DFT results

SevenNet-0 (machine-learned potential) gives CuInSi2O6 (#155) a lowest optical phonon at the zone centre (negative if imaginary) of 27.68 cm⁻¹.

PBEsol predicts that ZrWCoSi2 (I-4m2) (+1.5% biaxial strain in the (110) plane) has a lowest optical phonon at the zone centre (negative if imaginary) of 100.2 cm⁻¹.

MACE-MPA-0 (machine-learned potential) predicts that RuAgO3 (#47) has a lowest optical phonon at the zone centre (negative if imaginary) of 81.74 cm⁻¹.

rVV10 gives InAlSe3 (#12) (under an applied pressure of 3 GPa) a lowest optical phonon at the zone centre (negative if imaginary) of 38.55 cm⁻¹.

PBEsol predicts that Sr2ScPO6 (#139) (at the lattice parameters of Sr2ScSbO6) has a lowest optical phonon at the zone centre (negative if imaginary) of -129.2 cm⁻¹, a mean electronic relative permittivity of 4.566, a long-wavelength refractive index (mean over directions) of 2.137 and a birefringence (extraordinary less ordinary index) of -0.005.

rVV10 predicts that TaN2F4 (#2) (-3% uniaxial deformation along [001]) has a lowest optical phonon at the zone centre (negative if imaginary) of 31.26 cm⁻¹.

PET-OMat-S (machine-learned potential) predicts that Al3BN3P (P3m1) has a lowest optical phonon at the zone centre (negative if imaginary) of 126.6 cm⁻¹.

PET-OMat-S+D3(BJ) (machine-learned potential) gives YAgSe2 (#10) a lowest optical phonon at the zone centre (negative if imaginary) of 48.09 cm⁻¹, a mean lattice thermal conductivity at 300 K of 0.789 W/(m K) and a mean lattice thermal conductivity at 300 K with a single isotope of each element of 0.791 W/(m K).

PET-OMAD-S (machine-learned potential) predicts that α′-Ag3In (Pm-3m) (-1% uniaxial strain along [111]) has a lowest optical phonon at the zone centre (negative if imaginary) of 90.77 cm⁻¹.

HSE06 gives SrZnSb (#12) a lowest optical phonon at the zone centre (negative if imaginary) of 74.47 cm⁻¹.

PBEsol predicts that Mg3ZnSe2Te2 (R3m) has a lowest optical phonon at the zone centre (negative if imaginary) of 32.12 cm⁻¹.

r²SCAN gives 8H-SiC (-1.5% uniaxial deformation along [0001]) a lowest optical phonon at the zone centre (negative if imaginary) of 116.1 cm⁻¹, a mean lattice thermal conductivity at 300 K of 371.4 W/(m K), a lattice thermal conductivity across the c axis at 300 K of 419.9 W/(m K), a lattice thermal conductivity along the c axis at 300 K of 274.4 W/(m K) and a mean lattice thermal conductivity at 300 K with a single isotope of each element of 423.1 W/(m K). Measurements on unstrained SiC (6H, P63mc) find a thermal conductivity of 273 W/(m K) (single crystal, along c, 300 K, semi-insulating). Measurements on unstrained SiC (hexagonal α, P63mc) find a thermal conductivity of 490 W/(m K) (single crystal, in the basal plane, 298 K). Measurements on unstrained SiC (phase not stated) find a thermal conductivity of 4.9 W/(cm K) (approximate).

r²SCAN predicts that Na2HfSO6 (#148) has a lowest optical phonon at the zone centre (negative if imaginary) of 61.58 cm⁻¹.

HSE06 predicts that BaRuIn3 (#221) has a lowest optical phonon at the zone centre (negative if imaginary) of 65.43 cm⁻¹.

r²SCAN gives antiperovskite Sr3SnO ((001) plane strained biaxially by +1.2%) a lowest optical phonon at the zone centre (negative if imaginary) of 79.63 cm⁻¹.

HSE06 gives NbS (#109) a lowest optical phonon at the zone centre (negative if imaginary) of 167.1 cm⁻¹.

r2SCAN+D3(BJ) predicts that KSnFI2 (#11) ((001) plane strained biaxially by +1.5%) has a lowest optical phonon at the zone centre (negative if imaginary) of 34.67 cm⁻¹.

SevenNet-l3i5 (machine-learned potential) predicts that Ba2Co2OSe2F2 (#139) has a lowest optical phonon at the zone centre (negative if imaginary) of 57.92 cm⁻¹.

SOGGA predicts that CuSi2P3 (#44) has a lowest optical phonon at the zone centre (negative if imaginary) of 78.02 cm⁻¹.

PBEsol gives anhydrite (CaSO4) (Cmcm) a lowest optical phonon at the zone centre (negative if imaginary) of 59.88 cm⁻¹, a mean lattice thermal conductivity at 300 K of 4.907 W/(m K) and a mean lattice thermal conductivity at 300 K with a single isotope of each element of 4.949 W/(m K). As measured, it has a thermal conductivity of 5.6 W/(m K) (anhydrite, 298 K, k11 tensor component).

GAM predicts that K3HCl2 (#164) (at the lattice parameters of Rb3HCl2) has a lowest optical phonon at the zone centre (negative if imaginary) of 45.91 cm⁻¹, a mean electronic relative permittivity of 2.272, a long-wavelength refractive index (mean over directions) of 1.507 and a birefringence (extraordinary less ordinary index) of -0.005.

EAM (force field) gives TiCo4Ag3 (I4/mmm) a lowest optical phonon at the zone centre (negative if imaginary) of 107.3 cm⁻¹.

PET-MAD-S 1.6 (machine-learned potential) predicts that GaAl2N3 (#139) (under an applied pressure of 10 GPa) has a lowest optical phonon at the zone centre (negative if imaginary) of 214.8 cm⁻¹, a mean lattice thermal conductivity at 300 K of 31.07 W/(m K), a lattice thermal conductivity across the c axis at 300 K of 33.87 W/(m K), a lattice thermal conductivity along the c axis at 300 K of 25.45 W/(m K) and a mean lattice thermal conductivity at 300 K with a single isotope of each element of 31.35 W/(m K).

HSE06 gives MnGaAl (#131) (remark: doubtful) a lowest optical phonon at the zone centre (negative if imaginary) of 57.73 cm⁻¹.